Calculated properties

Crystal  Space group  Case  Method  Thermal conductivity of the electrons at 300 K [W/(m K)]
cubic OsIrAl2  Fm-3m, no. 225  spin-orbit: if heavy  derived from the Boltzmann equation for a metal (on r2SCAN's electron-phonon coupling, with PBEsol's spin-orbit correction)  97.00